compound  space group  case  experiment  theory  remark  result
(100) ScNiSi3 surface  Cmmm  d_slab = 5.7 Å  -  r2SCAN+rVV10  -  surface energy 1.9 J/m2
(110) MgCu2SnSe4 surface  Pmn2_1  d_slab = 10.6 Å  -  optB88-vdW  doubtful: it includes the strain energy of another functional's geometry  surface energy 0.5 J/m2
(11-20) ordered ZnS0.25Se0.5Te0.25 surface  R3m  d_slab = 6.0 Å  -  r2SCAN  -  electron affinity 3.5 eV
Mg14CuBi  P-6m2  Mn(Mg) (next to 12 Mg), 1/28 substitution  -  HSE12  -  density of states within about 0.4 eV of the Fermi level 0.346 states/eV per atom; spin polarisation near the Fermi level -3.67 %; net spin moment of the cell 3.899 μB; largest spin moment on one atom 4.685 μB
BSi2P  I-42d  Sn(P), 1/16 substitution  -  PET-MAD-S 1.6 (machine-learned potential)  -  substitution energy 2.6 eV
beta-GaSe  P63/mmc  Be substituting for Ga, 25% Be  undoped GaSe (hexagonal, P63/mmc): band gap 2.04 eV  LDA  -  calculated widest gap near the Fermi level 0.427 eV; calculated gap between filled and empty levels 0.000 eV
CrPd2Au  P4/mmm  -  -  PBEsol  -  net magnetic moment 0.8 μB/atom
Sc2PtPd  P4/mmm  neutral Pd-on-Pt antisite, 32-atom cell, from the pure elements  -  HSE06  doubtful: it includes the strain energy of another functional's geometry  formation energy 0.7 eV
BaTiO3 (barium metatitanate)  C222_1  Na(Ba) (site 2 of 2), 1/6 substitution  -  r2SCAN  -  substitution energy 5.0 eV
CePd2Ge2  I4/mmm  V(Ge)^{0}, 25 atoms/cell  -  LDA  -  density of states within about 0.4 eV of the Fermi level 2.321 states/eV per atom; spin polarisation near the Fermi level 37.68 %; net spin moment of the cell 2.85 μB; largest spin moment on one atom 0.524 μB
ordered BaSe0.4S0.4Te0.2  Immm  -  -  r2SCAN  -  formation energy -2.3 eV/atom
ordered Ru2ZnSn0.5Ge0.5  P4/mmm  -  -  HSE06  -  density of states within about 0.4 eV of the Fermi level 0.708 states/eV per atom